InGaZnO4 (amorphous, low density, 5.24 g/cm³), Zn atom (neighbours O at 1.95, 1.95, 2.01 and 2.01 Å; nearest metal Zn at 2.96 Å; 4.18 Å from the defect) at interstitial H (charge 0; as H on metal; nearest metals Zn at 1.8 Å, Ga at 3.1 Å, Zn at 3.2 Å, In at 3.2 Å and In at 3.3 Å) by r2SCAN (remark: a learned potential made the glass; this form is never the stable one in HSE06) → s-projected atomic spin population (PAW sphere) 0.001 electrons, atomic p spin population (PAW sphere) 0.006 electrons, spin-up minus spin-down d occupation in the atom's PAW sphere 0.006 electrons
amorphous ternary oxide containing indium and zinc in a mole ratio of 1 to 3, In atom (neighbours O at 2.06, 2.10, 2.12, 2.21 and 2.27 Å; nearest metal Zn at 3.09 Å; 4.78 Å from the defect) at an O vacancy (charge +1; the missing O was bonded to 1 In and 3 Zn; nearest metals In at 1.9 Å, Zn at 2.2 Å, Zn at 2.5 Å, Zn at 2.5 Å and In at 3.3 Å) by r2SCAN (remark: a learned potential made the glass; it may ionize in a larger cell; this form is never the stable one in HSE06) → s-projected atomic spin population (PAW sphere) 0.007 electrons, atomic p spin population (PAW sphere) 0.002 electrons, spin-up minus spin-down d occupation in the atom's PAW sphere 0.000 electrons
a-In–Ga–Zn–O with cation ratio In:Ga:Zn = 1:2:1, O atom (neighbours Ga at 1.86 Å (which has 4 O), Ga at 1.88 Å (4 O), Zn at 2.11 Å (4 O); 2.43 Å from the defect) at interstitial H (charge 0; as H on metal; nearest metals Zn at 1.8 Å, Ga at 2.5 Å, Ga at 2.9 Å, Ga at 3.0 Å and Ga at 3.1 Å) by r2SCAN (remark: a learned potential made the glass; this form is never the stable one in HSE06) → s-projected atomic spin population (PAW sphere) 0.005 electrons, atomic p spin population (PAW sphere) 0.064 electrons
a-Ga2O3, O atom (neighbours Ga at 1.85 Å (which has 3 O), Ga at 1.89 Å (5 O), Ga at 1.99 Å (5 O); 5.03 Å from the defect) at an O vacancy holding two H (charge +1; as one H on metal and a hydroxyl; the missing O was bonded to 3 Ga; nearest metals Ga at 2.0 Å, Ga at 2.2 Å, Ga at 2.6 Å, Ga at 2.7 Å and Ga at 2.9 Å) by LAK on r2SCAN geometries (remark: a learned potential made the glass; this form is never the stable one in HSE06) → s-projected atomic spin population (PAW sphere) 0.007 electrons, atomic p spin population (PAW sphere) 0.050 electrons